* SrCaO2 [I41/amd], interstitial Ca, in the growth that favours it most: r2SCAN with HSE06 band edges (remark: further charges may be stable) formation energy with the Fermi level at midgap 2.53 eV
* HgGa4As4Se [R3m], Mn on Ga's site, site 3a at 0 0 0.8, in the growth that favours it most: r2SCAN+rVV10 with HSE06 band edges formation energy with the Fermi level at midgap 1.11 eV
* monoclinic WO3 [No. 14], Cl_O, 4e position (0.25, 0.18, 0.49), grown under conditions most conducive to this defect: r2SCAN with HSE06 band edges (remark: further charges may be stable) formation energy with the Fermi level at midgap -0.09 eV
* orthorhombic AgAlTeSe [No. 24], Mn_Al, at the allowed chemical potentials that minimize its formation energy: r2SCAN+rVV10 with HSE06 band edges (remark: further charges may be stable) formation energy with the Fermi level at midgap 0.53 eV
* Ruddlesden-Popper Ba2ZrO4 [I4/mmm], Al on Zr's site, in the growth that favours it most: r2SCAN with HSE06 band edges (remark: further charges may be stable) formation energy with the Fermi level at midgap 0.22 eV
* m-HfO2, Hf_i, at the allowed chemical potentials that minimize its formation energy: r2SCAN with HSE06 band edges (remark: further charges may be stable) formation energy with the Fermi level at midgap 1.24 eV
* C32H28F6N8O4Zn [P-1], S on F's site, site 2i at 0.5 1.0 0.66, in equilibrium with the phases into which the crystal would decompose: r2SCAN+rVV10 with HSE06 band edges formation energy with the Fermi level at midgap 1.15 eV
* scheelite LuNbO4 [I41/a], Ti on Nb's site, in the growth that favours it most: r2SCAN with HSE06 band edges formation energy with the Fermi level at midgap -0.03 eV
* orthorhombic SnB4O7 [No. 31], B_i, at the allowed chemical potentials that minimize its formation energy: r2SCAN with HSE06 band edges (remark: further charges may be stable) formation energy with the Fermi level at midgap 4.64 eV
* alpha-MgSO4, vanadium at the Mg position, at the allowed chemical potentials that minimize its formation energy: r2SCAN with HSE06 band edges formation energy with the Fermi level at midgap 0.85 eV
* trigonal K2GeF6 [No. 164], Al_Ge, at the allowed chemical potentials that minimize its formation energy: r2SCAN with HSE06 band edges (remark: further charges may be stable) formation energy with the Fermi level at midgap -0.61 eV
* monoclinic Bi14O16(SeO4)5 [No. 5], Pb_Bi, 4c site at fractional coordinates (0.24, 0, 0.82), chemical potentials from the compound's predicted decomposition products: r2SCAN with HSE06 band edges (remark: further charges may be stable) formation energy with the Fermi level at midgap 0.36 eV
* tetragonal Cd5OS4 [No. 119], S_O, at the allowed chemical potentials that minimize its formation energy: r2SCAN with HSE06 band edges (remark: Its formation energy is below zero at every Fermi level, so either the crystal takes up this defect in bulk, or a competing phase that would limit it isn't listed) formation energy with the Fermi level at midgap -0.25 eV
* BaAl2Ge2O8 [C2/c], Al on Ge's site, site 8f at 0.14 0.07 0.89, in the growth that favours it most: r2SCAN with HSE06 band edges (remark: further charges may be stable) formation energy with the Fermi level at midgap 0.96 eV
* orthorhombic LuBiO3 [No. 62], Ni_Lu, at the allowed chemical potentials that minimize its formation energy: r2SCAN with HSE06 band edges formation energy with the Fermi level at midgap 0.07 eV
* monoclinic CuNbO3 [No. 12], Cl_O, 4i, frac. coords. 0.32 0 0.98, growth conditions minimizing the defect's E_form: r2SCAN with HSE06 band edges (remark: further charges may be stable) formation energy with the Fermi level at midgap 1.00 eV